{"formula": "Fe6GeSi", "sg": "P-6m2", "xc": "r2SCAN", "magnetic moment [μB per atom]": 1.9}
{"formula": "Sc7Sb3Te6", "sg": "P-31m", "xc": "r²SCAN+rVV10", "bulk modulus [GPa]": 50}
{"formula": "ZnGa2SnAs4", "sg": "I-4", "xc": "r²SCAN+rVV10", "volume [Å³ per atom]": 24}
{"formula": "AlB2-type titanium diboride", "sg": "P6/mmm", "case": "(10-11)-oriented surface", "xc": "r2SCAN", "adsorption energy of H by r2SCAN [eV]": -0.98, "adsorption energy of N by r2SCAN [eV]": -1.56, "adsorption energy of H less that of N by r2SCAN [eV]": 0.57}
{"formula": "Zn5Si28P4", "sg": "P2/m", "xc": "r²SCAN+rVV10", "formation energy [eV per atom]": 0.0}
{"formula": "antifluorite sodium monoxide", "xc": "TDDFT on the F centre (PBE0, in an embedded cluster)", "mean energy of the F centre's absorption band by TDDFT [eV]": 3.22, "photon energy of the lowest part of the F centre's band by TDDFT [eV]": 3.22, "splitting of the F centre's band by TDDFT [eV]": 0.00}
{"formula": "Cd4Ta2O9", "sg": "P-3c1", "case": "(0001) surface", "xc": "r2SCAN", "ionization energy [eV]": 6.2}
{"formula": "Li2MgSi2Te2Se4", "sg": "P1", "xc": "HSE06", "calculated band gap [eV]": 2.6}
{"formula": "terbium digermanate", "sg": "P41212", "xc": "an optimally tuned hybrid", "remark": "4f levels left out", "calculated band gap [eV]": 6.9}
{"formula": "SrLa3Sb4", "sg": "Cmmm", "xc": "r²SCAN+rVV10", "bulk modulus [GPa]": 50}
{"formula": "ThMo4Ge2", "sg": "Pnnm", "xc": "r2SCAN", "volume [Å³ per atom]": 18}
{"formula": "YScSi", "sg": "I4/mmm", "xc": "PBEsol", "remark": "the magnetic order is undecided", "magnetic moment [μB per atom]": 0.1}